First-principles data

Within PBEsol on r²SCAN+rVV10 geometries, a slab model of the tetragonal Hf0.5Zr0.5O2 (112) surface (P42/nmc, free-standing, 8 cation layers) (indices defined for lattice constants 3.6, 3.6, 5.2 Å, hafnium and zirconium occupying alternate planes, double-sided adsorption with 3 HF per side in a 37 Å² cell) (remark: not checked against measurements; it may have no barrier to the lower form; sensitive to the arrangement of H; only metastable) is found to have a magnitude of the vacuum potential step across the slab of 0.00 eV.
Within r²SCAN on r²SCAN+rVV10 geometries, an antipolar Pbca ZrO2 (211) slab in vacuum (5 cation layers) (planes indexed using lattice constants 10.1, 5.3, 5.1 Å, after adsorption of 4 H2O on each face of the 91 Å² cell) (remark: not checked against measurements; sensitive to the arrangement of H) is found to have a magnitude of the vacuum potential step across the slab of 0.00 eV.